At the HSE06 level, a neutral missing Al atom (v_Al) in GaAlNAs [No. 17] (32-atom host supercell, chemical potentials taken from the elemental phases) (remark: doubtful: it includes the strain energy of another functional's geometry) shows an energy of formation of 2.78 eV. According to PBEsol, a neutral Ni-on-W antisite defect (Ni_W) in WRu2Ni [No. 123] (32-atom host supercell, chemical potentials taken from the elemental phases) has an energy of formation of 1.20 eV. According to PBEsol, a neutral missing vanadium atom (Va_V) in YMnVSi2 [No. 119] (25-atom host supercell, chemical potentials taken from the elemental phases) (remark: doubtful) has an energy of formation of 1.47 eV. At the rev-vdW-DF2 level, a neutral missing N atom (v_N) (site 5 of 5) in Ga6N5Sb [No. 6] (24-atom host supercell, chemical potentials taken from the elemental phases) (remark: doubtful: it includes the strain energy of another functional's geometry) shows an energy of formation of 1.78 eV. At the r2SCAN level, a neutral missing In atom (v_In) (next to 3 Ga, 2 In and 7 Mg) in Mg4In3Ga2 [No. 12] (36-atom host supercell, chemical potentials taken from the elemental phases) shows an energy of formation of 0.70 eV. According to LDA, a neutral Ga-on-As antisite defect (Ga_As) (site 3 of 4) in Ga6AlAs4Sb3 [No. 1] (28-atom host supercell, chemical potentials taken from the elemental phases) (remark: doubtful: it includes the strain energy of another functional's geometry) has an energy of formation of 1.51 eV. According to MACE-MPA-0+D3(BJ) (machine-learned potential), a neutral Si vacancy in SrCaSiO4 [P21/m] (28-atom cell, from the pure elements) has an energy of formation of 11.47 eV. At the SevenNet-l3i5 (machine-learned potential) level, a neutral missing Ge atom (v_Ge) (site 4 of 7) in SnGe7Se3Te5 [No. 6] (32-atom host supercell, chemical potentials taken from the elemental phases) shows an energy of formation of 0.22 eV. At the HSE06 level, a neutral missing I atom (v_I) (next to 1 Ge and 2 Sr) in a sheet of SrGe2I6 (27-atom host supercell, chemical potentials taken from the elemental phases) (remark: doubtful: it includes the strain energy of another functional's geometry) shows an energy of formation of 2.68 eV. At the optPBE-vdW level, a neutral missing Ir atom (v_Ir) (next to 4 Ir, 4 W and 4 Zn) in W2Ir3Zn [No. 123] (24-atom host supercell, chemical potentials taken from the elemental phases) (remark: doubtful: it includes the strain energy of another functional's geometry) shows an energy of formation of 1.95 eV. According to HSE06, a neutral As-on-S antisite defect (As_S) (next to 1 S) in a sheet of AsS2 (30-atom simulation cell, S-rich chemical potentials) (remark: doubtful: it includes the strain energy of another functional's geometry) has an energy of formation of 1.34 eV. At the HSE06 level, a neutral native Al interstitial (Al_i) in ordered In0.8Al0.2N [No. 8] (30-atom host supercell, chemical potentials taken from the elemental phases) (remark: doubtful: it includes the strain energy of another functional's geometry) shows an energy of formation of 3.40 eV. At the HSE06 level, a neutral Y interstitial in YCu4Ga [Cmmm] (36-atom cell, from the pure elements) (remark: doubtful: it includes the strain energy of another functional's geometry) shows an energy of formation of 2.95 eV. At the PBEsol level, a neutral Rh-on-S antisite in PdRh2S4 [I41/amd] (28-atom cell, from the pure elements) shows an energy of formation of 3.53 eV. At the BEEF-vdW level, a neutral missing Cu atom (v_Cu) (14-fold site) in Pd5Cu5B2 [No. 216] (24-atom host supercell, chemical potentials taken from the elemental phases) (remark: doubtful: it includes the strain energy of another functional's geometry) shows an energy of formation of 0.94 eV. At the r²SCAN+SOC level, a neutral H interstitial defect (H_i) in VMo2 [No. 139] (27-atom simulation cell, Mo-rich chemical potentials) (remark: doubtful: it includes the strain energy of another functional's geometry) shows an energy of formation of 0.12 eV. According to LDA, a neutral missing In atom (v_In) in ordered BaIn0.5Ga1.5 [No. 69] (24-atom host supercell, chemical potentials taken from the elemental phases) (remark: doubtful: it includes the strain energy of another functional's geometry) has an energy of formation of 1.72 eV. According to HSE06, a neutral missing Sb atom (v_Sb) (next to 3 Al and 1 Ga) in Ga3AlP2Sb2 [No. 156] (32-atom host supercell, chemical potentials taken from the elemental phases) (remark: doubtful: it includes the strain energy of another functional's geometry) has an energy of formation of 2.98 eV. According to LDA, a neutral missing B atom (v_B) (site 1 of 2) in InAlB2N4 [No. 6] (32-atom host supercell, chemical potentials taken from the elemental phases) (remark: doubtful: it includes the strain energy of another functional's geometry) has an energy of formation of 7.02 eV. At the PET-MAD-S 1.6 (machine-learned potential) level, a neutral Zr-on-Hf antisite defect (Zr_Hf) (site 3 of 3) in Hf6ZrN7 [No. 12] (42-atom host supercell, chemical potentials taken from the elemental phases) shows an energy of formation of -0.21 eV. According to N12, a neutral missing Zn atom (v_Zn) (site 2 of 2) in Hg2Zn2SeTe3 [No. 156] (32-atom host supercell, chemical potentials taken from the elemental phases) (remark: doubtful: it includes the strain energy of another functional's geometry) has an energy of formation of 2.11 eV. According to MACE-MPA-0 (machine-learned potential), a neutral missing S atom (v_S) (site 3 of 3) in HgZn3S3Te [No. 8] (32-atom host supercell, chemical potentials taken from the elemental phases) has an energy of formation of 2.93 eV. At the SOGGA level, a neutral missing Sr atom (v_Sr) in BaSrPdAg [No. 216] (32-atom host supercell, chemical potentials taken from the elemental phases) shows an energy of formation of 1.77 eV. At the PBEsol level, a neutral Se-on-Te antisite defect (Se_Te) (site 2 of 3) in ordered FeTe1.5Se0.5 [No. 6] (24-atom host supercell, chemical potentials taken from the elemental phases) shows an energy of formation of -0.23 eV.